Calculated properties

Calculations on CuTi2Sb3 (space group #115) with HSE06 yield a bulk modulus K of 104 GPa. Calculations on InGa3N4 (space group Pmm2) with r2SCAN yield a bulk modulus K of 180 GPa. Calculations on Ga5AsSb4 (space group I-4) with r2SCAN yield a bulk modulus K of 57 GPa. With PBEsol, we obtain for NaLuTe2 (space group R-3m) a bulk modulus K of 33 GPa. Calculations on RbScHf2O6 (space group #123) with MACE-MPA-0 (machine-learned potential) yield a bulk modulus K of 132 GPa. Calculations on Rh4Ir (space group #166) with PET-OMat-S (machine-learned potential) yield a bulk modulus K of 262 GPa. With PBEsol, we obtain for Mn4FePtPd4 (space group P4mm) (remark: not the ground state) a bulk modulus K of 169 GPa. With PET-OMat-S (machine-learned potential), we obtain for Hf5W4 (space group #164) a bulk modulus K of 145 GPa. With MACE-MPA-0 (machine-learned potential), we obtain for HfMn2Hg3 (space group P4/mmm) a bulk modulus K of 92 GPa. With rVV10, we obtain for MgZn2Cl6 (space group #12) a bulk modulus K of 27 GPa. Calculations on TaIrNi2 (space group #123) with SevenNet-l3i5 (machine-learned potential) yield a bulk modulus K of 255 GPa. With MACE-MPA-0 (machine-learned potential), we obtain for Hf3Ni4 (space group #139) a bulk modulus K of 126 GPa.